Calculated properties

[HSE06 ΔSCF on r2SCAN+rVV10 geometries] α-cristobalite SiO2(101) surface with 4.9 single silanol groups per nm², C atom (in C12H15Hf; bonded to H, 2 C and Hf; one of 8 alike) of the adsorbed product of the step O-Hf(MeCp)2(OMe)* → O-HfH(MeCp)2* + H2C=O (earlier: Hf(MeCp)2Me(OMe) binds at O-H and loses Me as CH4), coverage 0.61 per nm² (remark: not checked against measurements; the product may have lower forms): core-level C 1s binding-energy shift (relative to C bonded to H, 2 C and Hf in gaseous Hf(MeCp)2Me(OMe), 1.42, 1.42 and 2.50 Å from its heavy neighbours) = 0.46 eV